Computed values

Compound	Method	Remark	Thermochemical threshold E_th(0 K) [eV]
gas-phase ion-pair formation e⁻ + SeMe(NEt2) → Se(NEt2)⁺ + CH3⁻ + e⁻	PBE0-D3(BJ)//ωB97X-D3(BJ)	not checked against measurements	9.74